Simulation summary

Compound; Space group; System; Method; Remark; Result
underdense amorphous InGaZnO4 of density 5.53 g/cm³; -; O atom (bonded to 1 In and 2 Ga at 1.81 to 2.15 Å), defect-free, melt-quenched sample 7; LAK on r²SCAN geometries; "such values missed their lab check; a learned potential made the glass"; electric quadrupole coupling constant C_Q of the O-17 nucleus 5.13 MHz
am-Al2O3 with a surface OH concentration of 7.2 per nm²; -; I atom (bonded to Ti) of intact adsorbed TiI4, adsorption density 0.90 nm⁻²; r²SCAN ΔSCF on r²SCAN+rVV10 geometries; "not checked against measurements; one small patch, and a learned potential made the glass; the surface is metastable, as it has a lower form; partly dissociated, with a bond stretched by over 18%; a bond of the surface opens"; "core-level I 3d5/2 binding-energy shift (relative to I bonded to Ti in gaseous titanium tetraiodide) -2.80 eV; initial-state part of the I 3d5/2 shift (relative to I bonded to Ti in gaseous titanium tetraiodide) -1.96 eV; final-state (screening) part of the I 3d5/2 shift (relative to I bonded to Ti in gaseous titanium tetraiodide) -0.84 eV"
Si; Fd-3m; ordered alloy with Ge on 1 of 32 Si sites, modeled as electrically neutral Si31Ge in a I-43m cell; DFT (PBEsol); -; average lattice constant a (per host unit cell) 5.442 Å
α-cristobalite SiO2(101) with a single-silanol surface concentration of 4.9 × 10¹⁴ cm⁻²; -; reaction O-H* + AlHMe2 → O-AlMe2* + H2 (first ligand exchange), 1.63 nm² supercell; r²SCAN+rVV10; -; "H-H distance at the transition state (a bond that the reaction forms) 1.19 Å; saddle-point distance R(Al···O) of the bond formed in the reaction 1.89 Å; saddle-point distance R(O···H) of the bond broken in the reaction 1.13 Å; saddle-point distance R(Al···H) of the bond broken in the reaction 1.73 Å; lower limit on νi of the TS imaginary mode 946 cm^-1"
pristine NiAl(110); -; "surface Al atom (bonded to 6 Ni and 4 Al, and to C of the adsorbate; level with the adsorbate-free surface's top heavy atom) beside reacted ZnMe2 (split into CH3Zn (on Al and Ni) and CH3 (on Al and Ni)), adsorption density 1.08 nm⁻²"; RPBE ΔSCF on r²SCAN+rVV10 geometries; "its lab check passed, but had no case like this; its calibration, in a metal, may not carry over; other products may be lower"; binding energy Eb of the aluminum 2p3/2 level with respect to the Fermi energy after calibration to one experimental line 72.76 eV
AlH2I_ads on molybdenum (110); -; -; detailed balance with unit sticking on rev-vdW-DF2; "this method missed its lab check on binding energies; a bond is so stretched that an adsorbate may be little more than its pieces"; "desorption rate constant at 200 °C, log10(k/s⁻¹) -22.4; desorption rate constant at 300 °C, log10(k/s⁻¹) -15.6; desorption rate constant at 400 °C, log10(k/s⁻¹) -10.9"
SiH2I2* dissociation to SiHI2* + H* over Si-terminated HfSi(210) (lattice constants b < c < a); -; -; rev-vdW-DF2; it probably has a faster way to split; "r(Si···H) of the scissile bond in the transition structure 2.03 Å; modulus of the imaginary harmonic frequency of the transition structure on a rigid slab 571 cm^-1; Bader charge on the adsorbate in the transition state (net) -0.98 e; zero-point energy correction to the forward activation energy -0.06 eV"
polar orthorhombic (Pca21) ZrO2 with Al on 6.25% of the cation sites and F on 3.12% of the anion sites; -; stress-free, single Zr30Al2O62F2 special quasirandom structure, lowest-barrier path found without constraints for polarization reversal in 32 formula units; HSE06 on r²SCAN+rVV10 geometries; not checked against measurements; ΔEsw (switching barrier) 32.2 meV per formula unit
boron segregated at the Ru(0001)∥Si-terminated 3C-SiC(111) coincidence interface; -; 1 solute per 0.76 nm², 4:3 surface unit cell match, twist angle 30°, SiC strain 1.4% and 1.4%; RPBE; "the same calculation in r2SCAN missed its lab check; an idealized interface, with no sites tried inside the SiC; a lower, rearranged form isn't counted; includes a transfer of charge that parted faces wouldn't have"; Rice-Wang change in cleavage work per impurity atom (negative when embrittling), impurity left on the SiC side of the cleaved interface -0.24 eV
Ca2MgPd2; Immm; -; RPBE; not checked against measurements; "total Fermi surface area, summed over both spins 20.5 Å⁻²; average carrier speed at the Fermi level 7.34 ×10⁵ m/s; DOS at EF 0.444 states/(eV atom)"
the aqueous cleavage of the Si-N bond of Si(OH)F2-NHSiH3 (a cluster model of silicon nitride) by H3PO4; -; 3 further explicit waters, etchant at 1 mol/L, associative path; r²SCAN-D4/SMD//B3LYP-D4; "this method missed its lab check; no saddle was found, so a constrained structure stands in for it"; relative Gibbs energy of TS3 (Si-N scission, 25 °C, separated reactants = 0) 7.3 kJ/mol
gas-phase reaction [GaH2(OEt)]2 → 2 GaH2(OEt); -; -; a collision-limit estimate on PBE0-D3(BJ); not checked against measurements; "log10 k∞ (s⁻¹), upper bound, 200 °C -0.3; log10 k∞ (s⁻¹), upper bound, 300 °C 3.2; log10 k∞ (s⁻¹), upper bound, 400 °C 5.7"
RuSi; Pm-3m; in tension along [111], other stresses relaxed; r2SCAN meta-GGA; -; "[1-10] lateral strain at a longitudinal tensile strain of 1% -0.4 %; [1-10] lateral strain at a longitudinal tensile strain of 2.5% -0.8 %; [1-10] lateral strain at a longitudinal tensile strain of 5% -1.6 %; [1-10] lateral strain at a longitudinal tensile strain of 7.5% -2.2 %"
δ′-NbN; P63/mmc; r2SCAN structure; LAK + Boltzmann transport with a constant mean free path; "the same calculation in r2SCAN missed its lab check; a component's sign depends on the scattering that is assumed"; "ordinary Hall coefficient for B ∥ a and ωcτ ≪ 1 at 295 K (RH < 0 for electrons) 6.34 ×10⁻¹⁰ m³/C; ordinary part of the weak-field Hall coefficient at 295 K for H//c (RH < 0 if electron-like) 4.87 ×10⁻¹⁰ m³/C; orientation-averaged normal Hall coefficient at 295 K (low field, negative for n-type conduction) 5.85 ×10⁻¹⁰ m³/C"
cyclo[CH2CH2CH2CH2CH2CH] adsorbed on Si-terminated C54-TiSi2(111); -; -; rev-vdW-DF2; -; "d_min(C–Si), adsorbate C to surface Si 1.93 Å; longest C-C bond length in the adsorbate 1.54 Å"
aq. reaction producing SiH3(OH) + SiF(OH)(OSiH3)2 from HF + Si(OH)(OSiH3)3; -; undissociated species, c = 1 mol/L, pure H2O as implicit solvent only; r²SCAN-D4/SMD//B3LYP-D4; "checked against only a few measurements; the continuum hydrates HF too weakly"; ΔrG(25 °C) -29.9 kJ/mol